C on O's site with added H near the interface of amorphous Al2O3 on β-Ga2O3(-201), β-Ga2O3, 3.4 Å from interface 1
functional: hybrid DFT (HSE06)
remark: one site in one model; the passivant doesn't stay bonded at the defect; this method missed its lab check
isotropic C-13 hyperfine coupling of the atom with the most spin (charge state +4): 121.4 MHz

N added to a regular C-C bond near the SiO2/4H-SiC polar-face interface (model 4), at a depth of 1.1 Å in 4H-SiC, measured from interface 1 between its Si face (0001) and SiO2
functional: hybrid DFT (HSE06)
remark: one site in one model; the passivant doesn't stay bonded at the defect; the defect moves or rebonds away from this site; this method missed its lab check
isotropic C-13 hyperfine coupling of the atom with the most spin (charge state 0): 269.0 MHz

near-interface V_Si at Al2O3/4H-SiC(0001), 5.9 Å inside 4H-SiC from interface 1, where its Si face (0001) meets Al2O3, site bonded to 4 C
functional: hybrid DFT (HSE06)
remark: one site in one model; this method missed its lab check
isotropic C-13 hyperfine coupling of the atom with the most spin (charge state -2): 60.7 MHz